Na2Lu2S3O [C2] | DFT-r2SCAN (remark: doubtful: the cell's symmetry or starting geometry may have kept it from a lower structure) | ΔE_mix vs. I41/amd NaLuO2 and I41/amd NaLuS2 132.3 meV/atom
Na2Lu2SO3 [C2] | optB88-vdW (remark: doubtful: it includes the strain energy of another functional's geometry) | ΔE_mix vs. I41/amd NaLuO2 and I41/amd NaLuS2 166.1 meV/atom